MnAu2Zn (space group Fm-3m) by DFT-r2SCAN (remark: metallic, and in good metals electrons carry most of the heat) => bulk-to-shear modulus ratio 5.08, longitudinal sound velocity 3.46 km s⁻¹, transverse wave speed cT 1.37 km s⁻¹, mean sound velocity vm 1.55 km s⁻¹, Debye temperature TD 183 K, minimum phonon thermal conductivity 0.54 W m⁻¹ K⁻¹
Sc4RhPd2Ag (space group R-3m) by DFT-r2SCAN (remark: metallic, and in good metals electrons carry most of the heat) => bulk-to-shear modulus ratio 2.73, longitudinal sound velocity 4.99 km s⁻¹, transverse wave speed cT 2.48 km s⁻¹, mean sound velocity vm 2.78 km s⁻¹, Debye temperature TD 315 K, minimum phonon thermal conductivity 0.80 W m⁻¹ K⁻¹
NbPt6Ag (space group P4/mmm) by DFT-r2SCAN (remark: metallic, and in good metals electrons carry most of the heat) => bulk-to-shear modulus ratio 2.94, longitudinal sound velocity 4.38 km s⁻¹, transverse wave speed cT 2.12 km s⁻¹, mean sound velocity vm 2.38 km s⁻¹, Debye temperature TD 283 K, minimum phonon thermal conductivity 0.77 W m⁻¹ K⁻¹
Mg6CrS8 (space group Fm-3m) by DFT-r2SCAN (remark: metallic, and in good metals electrons carry most of the heat) => bulk-to-shear modulus ratio 2.80, longitudinal sound velocity 6.18 km s⁻¹, transverse wave speed cT 3.04 km s⁻¹, mean sound velocity vm 3.41 km s⁻¹, Debye temperature TD 385 K, minimum phonon thermal conductivity 0.98 W m⁻¹ K⁻¹
Sr4Ca3Pt2 (space group C2/m) by DFT-r2SCAN (remark: metallic, and in good metals electrons carry most of the heat) => bulk-to-shear modulus ratio 2.64, longitudinal sound velocity 2.80 km s⁻¹, transverse wave speed cT 1.40 km s⁻¹, mean sound velocity vm 1.58 km s⁻¹, Debye temperature TD 140 K, minimum phonon thermal conductivity 0.28 W m⁻¹ K⁻¹
Mg2TeS4 (space group Fdd2) by DFT-r2SCAN => bulk-to-shear modulus ratio 2.35, longitudinal sound velocity 4.70 km s⁻¹, transverse wave speed cT 2.45 km s⁻¹, mean sound velocity vm 2.74 km s⁻¹, Debye temperature TD 293 K, minimum phonon thermal conductivity 0.69 W m⁻¹ K⁻¹
YAg2BiSe4 (space group P2/m) by DFT-r2SCAN => bulk-to-shear modulus ratio 3.22, longitudinal sound velocity 3.51 km s⁻¹, transverse wave speed cT 1.65 km s⁻¹, mean sound velocity vm 1.85 km s⁻¹, Debye temperature TD 190 K, minimum phonon thermal conductivity 0.45 W m⁻¹ K⁻¹
Zr4O5N2 (space group I4cm) by DFT-r2SCAN => bulk-to-shear modulus ratio 1.98, longitudinal sound velocity 7.99 km s⁻¹, transverse wave speed cT 4.39 km s⁻¹, mean sound velocity vm 4.90 km s⁻¹, Debye temperature TD 637 K, minimum phonon thermal conductivity 1.8 W m⁻¹ K⁻¹